First-principles data

r2SCAN+rVV10 gives the reaction Si-H* + MoOCl4 → Si-(MoOCl4·H)* on Si(100)-2×1:H, with a single H on every dimer atom (lateral cell area: 1.18 nm²) a newly formed H-Mo bond length in the product of 1.65 Å and a newly formed O-Si bond length in the product of 1.68 Å.